Zn$_2$Ti$_3$O$_8$ (P31c) was studied in r2SCANh, where its ε(0) equals 32.2.